{"compound": "MgSiPAs(010) surface", "space_group": "Cc, no. 9", "system": "d_slab = 4.1 Å", "method": "DFT (PBEsol)", "surface formation energy [J/m2]": 0.7}